DFT results

formula	symmetry	system	method	remark	surface energy [J/m²]
(001) tetragonal Si3P4 surface	No. 121	-	r²SCAN	-	0.78
HfTaPd6	P63/mmc	(0001) surface	r²SCAN	-	1.76
ThZr2Fe9	R-3m	(10-14) surface	r²SCAN	-	2.32
orthorhombic cesium lutetium mercury telluride (CsLuHgTe3)	No. 63	(010) surface plane	r2SCAN+rVV10	-	0.30
rhombohedral hafnium nitride (Hf3N)	No. 167	(11-23) surface plane	r2SCAN+rVV10	-	2.32
rhombohedral bismuth scandium sulfide (Bi3ScS6)	No. 148	(21-34) surface plane	r2SCAN+rVV10	-	0.47
trigonal Hf2Rh3Cd intermetallic	No. 164	(10-10) surface plane	r²SCAN	-	1.85
triclinic MnFe4Ga intermetallic	No. 2	(001) surface plane	r²SCAN	-	1.97
orthorhombic CaRhBi intermetallic	No. 62	(210) surface plane	r2SCAN+rVV10	-	1.02
orthorhombic hafnium nitride (Hf3N2)	No. 71	(150) surface plane	r²SCAN	-	2.07
Sc3Tc	P63/mmc	(10-11) surface	r²SCAN	perhaps lowered by a distortion	1.20
Ni2Si	I4/mmm	(114) surface, no spin	r²SCAN	-	1.66
orthorhombic magnesium zinc telluride (Mg3ZnTe4)	No. 25	(010) surface plane	r2SCAN+rVV10	-	0.44
orthorhombic NbZn5 intermetallic	No. 65	(131) surface plane	r²SCAN	-	1.46
(10-2) triclinic Be8Cd8Ge16BiP31 surface	No. 1	-	r²SCAN	may be polar	0.83
tetragonal Ti4TaAl3 intermetallic	No. 140	(100) surface plane	r²SCAN	-	2.12
gamma-MoC	P-6m2	(11-20) surface	r²SCAN	-	3.56
trigonal radium barium tantalum oxide (Ra2Ba3Ta4O15)	No. 164	(0001) surface plane	r²SCAN	-	0.59
(10-2) monoclinic KBiP2S6 surface	No. 4	-	r2SCAN+rVV10	-	0.32
CrThSbO6	P-31c	(10-11) surface	r2SCAN+U	-	1.56
(101) orthorhombic perovskite NaPaO3 surface	-	-	r2SCAN+rVV10	-	1.23
orthorhombic Y2Zn3 intermetallic	No. 71	(011) surface plane	r²SCAN	-	1.08
(211) tetragonal SrBe8Cd7Sn16P32 surface	No. 81	-	r²SCAN	may be polar	0.84
(230) triclinic Be8PbSn7As12P4 surface	No. 1	-	r²SCAN	may be polar	0.87